Simulation summary

monoclinic Si2CSn in Cm, No. 8 was studied in r2SCAN meta-GGA, where its mean C–neighbor distance (4 nearest neighbors) equals 1.967 angstrom.
GeC2Si5 in Amm2 was studied in DFT (PBEsol), where its mean C–neighbor distance (4 nearest neighbors) equals 1.973 angstrom.
monoclinic SnCSi4 in Cm, No. 8 was studied in r2SCAN meta-GGA, where its mean C–neighbor distance (4 nearest neighbors) equals 2.074 angstrom.